DFT results

## perovskite YFeO3, transition: Néel
r2SCAN linear response results
Curie-Weiss temperature from linear response: -803 K
energy width of the spin-wave dispersion from a linear-response (LR) calculation: 99 meV
linear-response magnon speed: 34.2 km s⁻¹

## CsCl-type RuSi (space group Pm-3m, cubic)
DFT-r2SCAN results
volume: 12 Å³ per atom

## RbHgBi (space group P63/mmc, hexagonal)
DFT-HSE06 results
calculated energy band gap: 0.0 eV

## Cu3SeS5 (space group Cm, monoclinic), anion: S
r2SCAN+rVV10 results
reaction energy for hydrolysis to H2S: 0.38 eV per H₂O